Simulation summary

We ran HISS on Mo_Ge in rutile GeO2 (M_tot = 2 μ_B at q = 0, M_tot = 3 μ_B at q = -1) and found that its offset ΔQ of the potential energy curve minima for charge states 0 and -1 is 0.89 amu^½ Å and its maximum atomic displacement between charge states 0 and -1 is 0.07 Å.

When an O vacancy with Mg in place of Hf beside it near the interface of monoclinic HfO2(001) on amorphous SiO2 (0.2 Å into the monoclinic HfO2 from interface 1) is calculated with r2SCAN meta-GGA (remark: one site in one model; a metastable level in HSE06; a nearby site is lower; a lower state of another sort isn't counted; the same calculation in HSE06 missed its lab check), the height of the +1/0 charge-state transition level above the valence band maximum of monoclinic HfO2 is 0.15 eV and the height of the 0/-1 charge-state transition level above the valence band maximum of monoclinic HfO2 is 3.29 eV.

We ran PBEsol on HSE06 geometries on an Al_Hf-Vac_O pair in HfO2 (Pca21, #29) (charge 0, spin 1/2, on the O site with 4 Hf at a mean 2.18 Å, about C1 symmetry, nucleus: Al with 6 O at 1.91 to 2.12 Å, part of the defect, 3.77 Å from the atom with the most spin) (remark: the electron may be partly the host's own; the isotropic part lacks core polarization) and found that its ²⁷Al isotropic hyperfine coupling constant is -0.07 MHz and its b(²⁷Al) = (A_∥ − A_iso)/2 is 0.41 MHz.

When the ligand-exchange pathway from Ti(CH3)Cl3 + SiCl4 to TiCl4 + SiCl3CH3 in the gas phase is calculated with transition-state theory with Eckart tunneling on PBE0-D3(BJ)//ωB97X-D3(BJ) (remark: not checked against measurements), the log10 k_HPL at 100 °C (k in cm³/molecule/s) is -35.2, the log10 k_HPL at 200 °C (k in cm³/molecule/s) is -31.1, the log10 k_HPL at 300 °C (k in cm³/molecule/s) is -28.5 and the log10 k_HPL at 400 °C (k in cm³/molecule/s) is -26.6.

We ran LAK + Landauer transport on Ag at the Σ3 (111)[1-10] STGB in bcc W (replacing W, 5.75 solute atoms per nm²) (remark: the same calculation in r2SCAN missed its lab check on pure metals' clean boundaries; may not be converged) and found that its segregation-induced change in GB specific resistance is 0.6 fΩ m², its AR is 2.28 fΩ m², its mean electron reflection probability is 62.7 % and its conductance per area from the Landauer formula is 0.2750 ×10¹⁵ S/m².

When Fe on Ga's site next to S on O's site in beta-Ga2O3 (C2/m) (charge +2, spin 5/2, on the O site with 3 Ga at a mean 1.91 Å and the Ga site with 6 O at a mean 2.00 Å, about C1 symmetry, nucleus: Fe with 5 O at 1.94 to 2.10 Å and 1 S at 2.63 Å, part of the defect and with the most spin) is calculated with PBEsol on HSE06 geometries (remark: transition-metal guests' couplings missed their lab check; the orbital term is left out, and may be large), the isotropic component of the ⁵⁷Fe A tensor is -14.7 MHz and the anisotropic ⁵⁷Fe hyperfine coupling constant b (A∥ = a + 2b) is -0.29 MHz.

When the surface reaction MoO2Br2_ad → MoO2Br_ad + Br_ad on Si-terminated MoSi2(112) (tetragonal phase) in the presence of 8.1 coadsorbed Cl per nm² (surface cell area 1.24 nm²) is calculated with rev-vdW-DF2 (remark: the layer has a lower arrangement that the search missed; the barrier may be far too high, as the path may not begin at the reactant's lowest pose; the saddle has no imaginary mode on a rigid slab; the surface itself rearranges; the layer rearranges into a higher form than its reference, and a lower one may exist; may include a further rebuilding of the surface), the d_TS(Mo-Br), breaking bond is 3.45 Å, the transition-state net Bader charge of the adsorbate is -1.96 e and the ZPE correction to the forward barrier is 0.00 eV.

When the band of the Si-O stretch of OH bonded to Si (2 modes per cell) at the reacting site before the step Mg-O-H* + Hf(NMe2)4 → Mg-O-Hf(NMe2)3* + HNMe2 (earlier: MgCp2 binds at O-H and loses Cp as CpH, then H2O replaces the grafted group's Cp with OH, releasing CpH) on OH-terminated α-cristobalite SiO2(101) with 4.9 single Si-OH groups per nm² (cell area 1.6 nm²) is calculated with DFT (PBEsol) (remark: not checked against measurements; other bonds also changed, which the equation doesn't show; rough, from few k-points), the in-plane IR intensity per cell (x + y) is 230 km/mol.

When aqueous [Ge(C2O4)2(OH)(H2O)]⁻ (octahedral, singlet, ligand bound by 4 carboxyl O; ligand, in any protonation state: oxalate) is calculated with ωB97M-V/SMD//B3LYP-D4 with no outer waters, the E_HOMO is -10.416 eV, the LUMO energy level (E_LUMO, potentially a diffuse state) is 0.594 eV, the gas-to-solution transfer energy (continuum solvent model) is -289.5 kJ mol⁻¹ and the μ about the COM is 13.55 D.

When a Sc_Ga-Be_i pair in wurtzite GaN (P63mc, #186) (global-minimum configuration found for each charge state) is calculated with DD-r²SCAN (remark: not checked against measurements), the lowest of the three principal elastic dipole components, charge +2, Fermi level pinned to the VBM (positive = lattice dilation) is 13.0 eV, the second-largest principal value of the elastic dipole tensor P_ij at q = +2 with the Fermi level at the valence band edge (positive sign for expansion) is 16.0 eV and the maximum principal elastic dipole, charge +2, E_F − E_VBM = 0 (positive for expansion) is 19.3 eV.

When a substitutional vanadium impurity in diamond (C) (charge 0, spin 1/2, about D2d symmetry, nucleus: V with 12 C at 1.81 to 2.58 Å, part of the defect and with the most spin) is calculated with r²SCAN on HSE06 geometries, the local spin population from Voronoi analysis is 0.871 electrons.

When the reaction RhCp(CO)* → Rh(CO)* + (Cp)* on Rh(211) is calculated with harmonic transition-state theory on optB88-vdW//rev-vdW-DF2 (remark: the same calculation in rev-vdW-DF2 missed its lab check on barriers; an adsorbate's ring lies on the surface, and has nearly left its metal; the saddle has no imaginary mode on a rigid slab), the log10 k_f(200 °C) in s⁻¹ is 9.5, the log10 k_f(300 °C) in s⁻¹ is 10.1 and the log10 k_f(400 °C) in s⁻¹ is 10.5.

When Cl on C's site next to a vacancy of C in 4H-SiC (P63mc) (4H polytype, charge +3, on the C site with 4 Si at 1.89 Å and the C site with 4 Si at 1.88 to 1.90 Å) is calculated with r2SCAN meta-GGA (remark: the vacancy's electrons may be shared out unevenly), the average Bader charge of 2 Si atoms 3.4 Å from the defect center (higher-valued of 2 types at that distance) is 2.72 e, the mean QTAIM charge q(C) of 2 atoms 3.4 Å from the centre of the defect is -2.66 e, the q_Bader(C) for one atom 3.5 Å from the defect center is -2.72 e, the mean QTAIM charge q(C) of 2 atoms 4.0 Å from the centre of the defect is -2.69 e and the q_Bader(C) for one atom 4.5 Å from the defect center is -2.68 e.

When RuCp2 adsorbed on fluorinated monoclinic ZrO2(001), with 7.5 bridging F per nm² (coverage 0.93 per nm², intact) is calculated with r²SCAN+rVV10, the min. d(C–Zr), adsorbate C to surface Zr is 2.86 Å, the largest change in C-C bond length on adsorption is 0.016 Å and the largest adsorption-induced change in Ru-C bond length is -0.015 Å.

We ran rev-vdW-DF2 on the elementary step Al(C2H5)2Cl* → Al(C2H5)Cl* + C2H5* on the Al-terminated D0₂₃-ZrAl3(110) slab (remark: this method missed its lab check; no saddle was found on the path) and found that its top of the proposed energy profile, referenced to the adsorbed reactant is 0.00 eV and its peak energy of the proposed reaction pathway with respect to the gaseous reactant is -1.64 eV.

We ran DLPNO-CCSD(T)/CBS//B3LYP-D4 plus ωB97M-V/SMD solvation on the Si–H bond of SiH2(NH2)–H, a polysilazane or hydrogen-rich nitride cluster model, cleaved by OH⁻ in water (extra explicit waters: 3, etchant: 1 M, mechanism: associative) (remark: this method missed its lab check) and found that its reactant-complex free energy at 25 °C, referenced to the free reactants is 31.4 kJ mol⁻¹, its G_rel of the 1st TS (forming Si–O bond, 25 °C, zero at separated reactants) is 48.5 kJ mol⁻¹, its ΔG(INT1, adduct) at 25 °C relative to separated reactants is 22.6 kJ mol⁻¹, its relative free energy of the second transition structure (H transfer) at 25 °C, with the sum of the isolated reactants set to zero is 42.2 kJ mol⁻¹, its ΔG of the second intermediate vs. separated reactants (adduct, 25 °C) is 12.7 kJ mol⁻¹ and its TS3 free energy referenced to the free reactants (Si-O bond making, 25 °C) is 47.8 kJ mol⁻¹.

We ran r²SCAN with HSE06 band edges on Ag on Li's site in ferroelectric LiTaO3 (R3c) (remark: less sure for a partly filled d or f shell; a charge may not be stable; the host's gap is unsure) and found that its (1+/0) defect level above the top of the valence band is 1.86 eV and its (1+/0) defect level below the bottom of the conduction band is 3.58 eV.

We ran HSE06 + transition-state theory with a kT/h prefactor on Ge DB with Ge_2O backbonding near the Al2O3/Ge(001) interface (0.3 Å into the Ge from interface 2, the lower (001) face of Ge against Al2O3, total charge 0, reaction: Ge-H + HF → Ge-F + H2) (remark: one path at one site in one model; the reactants have a lower arrangement; not checked against measurements) and found that its decadic logarithm of the forward rate constant in 1/s, corrected for zero-point energy, at 125 °C is -3.4 and its decadic logarithm of the forward rate constant in 1/s, corrected for zero-point energy, at 400 °C is 3.5.

We ran ωB97X-D3(BJ) on gaseous SiBrF3 and found that its dipole moment is 0.78 D.

When a surface N atom (bonded to 2 Si, and to C and Mo of the adsorbate; 0.3 Å below the adsorbate-free surface's top heavy atom) beside reacted Mo(CO)6 (split into C5MoO5 (on N and Si) and CO (on N and Si)) on bare (0001) β-Si3N4 (coverage 0.67 × 10¹⁴ cm⁻²) is calculated with r²SCAN ΔSCF on r²SCAN+rVV10 geometries (remark: its lab check passed, but had no case like this; the surface is metastable, as it has a lower form; other products may be lower), the E_B(N 1s) (adsorbate-free surface E_vac = 0, calibrated to one experimental line) is 404.13 eV, the N 1s binding energy shift relative to the substrate peak is 1.49 eV, the initial-state N 1s chemical shift referenced to the substrate signal is 1.79 eV and the N 1s final-state shift vs. the substrate line is -0.30 eV.

We ran HSE06 on r²SCAN geometries on an O atom (bonded to 1 In and 2 Ga at 1.82 to 2.26 Å) (the lower in coupling of 2 such) in amorphous 2:3:1 indium-gallium-zinc oxide (pristine structure from quench run 3) (remark: such values missed their lab check; a learned potential made the glass) and found that its NQCC C_Q for ¹⁷O is 5.09 MHz.

We ran binary-encounter-Bethe (BEB) theory on Hartree-Fock orbitals with an ωB97M-V threshold on gaseous SiMe(NH2)3 (name: triamino(methyl)silane) (remark: this method missed its lab check) and found that its maximum of the total ionization cross section σ_ion(E) for electron collisions is 13.5 Å².

When Si(OH)2F–OSi(OH)3 + H3O⁺(aq) (Si–O acid hydrolysis, SiO2 cluster model) (no added explicit water, 1 mol L⁻¹ etchant, associative reaction path) is calculated with ωB97M-V/C-PCM//B3LYP-D4 (remark: this method missed its lab check; the change with temperature is unreliable; with so few waters the barrier may be far off), the log10 of the pseudo-first-order Eyring rate constant per bond in s⁻¹ at 80 °C and 1 mol/L etchant is -0.5 and the log10 of the pseudo-first-order Eyring rate constant per bond in s⁻¹ at 160 °C and 1 mol/L etchant is 2.0.

We ran HSE06 on r²SCAN geometries on an O atom (bonded to 2 In and 1 Zn; 3.19 Å from the defect) at two interstitial H from a split H2 (charge 0; as one H on metal and a hydroxyl; the metals nearest to either H are Zn at 1.7 Å, Zn at 1.8 Å, In at 2.7 Å, Zn at 2.7 Å and Zn at 2.7 Å) in amorphous In-Ga-Zn oxide (In:Ga:Zn = 5:1:6) (remark: such values missed their lab check; a learned potential made the glass) and found that its NQCC C_Q for ¹⁷O is 4.80 MHz.

When a single Fe adatom on Fe(110) is calculated with RPBE (remark: the same calculation in r2SCAN+rVV10 missed its lab check on metal adatoms), the adatom adsorption energy, E_ads = E(slab+atom) − E(slab) − E(atom) is -3.574 eV.

We ran harmonic transition-state theory on r²SCAN+rVV10//rev-vdW-DF2 on H2O(ads) → OH(ads) + H(ads) on Ru(0001) with 1.3 nm⁻² of preadsorbed 2,4-dimethylpentadienyl (1.59 nm² cell, dmpd: 2,4-dimethylpentadienyl) (remark: the same calculation in rev-vdW-DF2 missed its lab check on clean surfaces' barriers; any barrier to entering the layer is left out) and found that its log10 γ (reaction probability per gas-phase collision with the surface, no blocking by the layer, 300 °C) is -1.8.

When the reaction Ir(MeCp)(cod)* → Ir(cyclo[C(CH2)CHCHCHCH])(cod)* + H* on Ir(211) precovered with 7.7 NH per nm² (1.82 nm² cell, cod: 1,5-cyclooctadiene) is calculated with harmonic transition-state theory on optB88-vdW//rev-vdW-DF2 (remark: the same calculation in rev-vdW-DF2 missed its lab check on clean surfaces' barriers; may be too fast, as any rise to the separated fragments isn't counted), the log10 k_f(200 °C) in s⁻¹ is -1.8, the log10 k_f(300 °C) in s⁻¹ is 0.7, the log10 k_f(400 °C) in s⁻¹ is 2.5 and the log10 γ (reaction probability per gas-phase collision with the surface, no blocking by the layer, 300 °C) is -6.5.

When the ligand transfer O* + SO2Cl2 → O-SO2Cl* + Cl*, which hands Cl to a top Sc atom (originally bonded to 5 O) on bare (111) facet of bixbyite-structured Sc2O3 (1.67 nm² surface cell) is calculated with RPBE//r²SCAN+rVV10 (remark: not checked against measurements; the ligand ends on another atom), the reaction energy ΔE_r from the isolated reactants to the product is -1.71 eV and the reaction energy from the separated reactants to the product, at the best site found is -2.10 eV.

We ran HSE06 band edges on the r²SCAN+rVV10 line-up on a tetragonal P4mm BaTiO3(001) ferroelectric capacitor with Pt(001) electrodes under short-circuit boundary conditions (17 cation layers with BaO termination, fcc Pt coherently strained to the film in-plane, ideal abrupt interfaces, single domain, full Pb substitution of the outermost cation plane at the top interface, polarization directed toward the bottom interface) (remark: this method missed its lab check) and found that its Φ_n (P pointing away from the interface) is 1.21 eV, its electron barrier height for polarization directed toward the interface is 1.53 eV, its hole barrier height for polarization directed away from the interface is 2.13 eV and its hole injection barrier at the electrode to which the polarization points is 1.81 eV.

We ran r²SCAN+rVV10 on initially bare amorphous-phase Al2O3 with 14.4 × 10¹⁴ S atoms/cm² incorporated in place of O (1.11 nm² surface cell) (remark: a rebuilt layer, which a real surface needn't reach; one patch of a glass that a learned potential made; the slab may be too thin) and found that its average Bader effective charge of introduced S bonded to 3 Al, at least one at a height exceeding 0.6 Å above that S is -1.60 e and its d_avg(S–Al) for introduced S bound to 3 Al (the highest of them more than 0.6 Å above that S) is 2.292 Å.

When Sb migration by the vacancy mechanism in RuAl (Pm-3m) (starting from Sb on Ru's site and a vacancy of Ru, whose lowest pair has Sb moved to Al's site) is calculated with optB86b-vdW on r²SCAN geometries (remark: the same calculation in r2SCAN missed its lab check; may not be converged with the cell's size; an upper bound), the E_a for diffusion at constant c_v is 2.21 eV.

We ran r2SCAN meta-GGA on Mn_Al in 2H-AlN (M_tot = 4 μ_B at q = 0, M_tot = 5 μ_B at q = -1) (remark: such energies were too low in their lab check) and found that its vertical optical emission energy, conduction band to defect, charge 0 before capture is 2.03 eV, its E_abs for electron photoemission to the conduction band from q = -1 (vertical) is 3.57 eV, its vertical emission energy for radiative capture of a hole by the defect in charge state -1 is 1.34 eV and its vertical photoionisation energy for hole release from charge state 0 is 2.87 eV.